## benzaldehyde adsorbed on amorphous SiO2 with 4.1 Si-CH3 per nm², coverage 0.69 per nm², reacted: C8H9O (with CH3 from the surface, on Si)
r²SCAN+rVV10 results
remark: not checked against measurements; one small patch, and a learned potential made the glass; other products may be lower
reactive adsorption energy relative to the gas-phase molecule (negative = exothermic): -1.89 eV

## CO adsorbed on Si(100)-(2×1), with one OH and one H on each dimer, and every OH on the same side of the row, coverage 0.85 per nm², reacted: its C on 2 Si, inserted into a surface bond, and in the surface 1 Si-Si bond opened
HSE06-D3//r²SCAN+rVV10 results
remark: not checked against measurements; other products may be lower
reactive adsorption energy relative to the gas-phase molecule (negative = exothermic): -0.40 eV